First-principles data

Compound & Symmetry & Theory & Net moment [μB/atom] \\
\hline
Fe2GeO5 & #55 & r²SCAN+U & 0.00 \\